Simulation summary

| formula | case | method | remark | result |
|---|---|---|---|---|
| amorphous Si3N4 with 4.3 NH2 and 4.3 NH per nm² | etch step (*N)Si(OH)3 + H2O(g) → *NH + Si(OH)4(g) (H2O breaking the last Si-N back bond, with a neighbouring group of the surface as the proton's relay; once the site has reacted with 2 H2O), at the Si that starts bonded to O at 1.63, O at 1.64, O at 1.64 and N at 1.71 Å, whose 1.71 Å bond breaks, 1.16 nm² cell | r2SCAN+rVV10 | its edge-sharing tetrahedra may be unusually reactive; one patch of a glass that a learned potential made; one site of one small amorphous model; the surface is metastable, as it has a lower form | N-H bond length of the shorter new bond in the product structure 1.01 Å; d(N-H) of the newly formed bond in the product, longer of two 1.01 Å |
| α-cristobalite SiO2(101) surface with 4.9 single silanols/nm² | etch step (*NH)SiF2(CH3) + HCl(g) → *NH2 + SiClF2(CH3)(g) (HCl breaking the last Si-N back bond), 1.63 nm² surface cell | r2SCAN+rVV10 | - | new N-H bond length in the product 1.01 Å |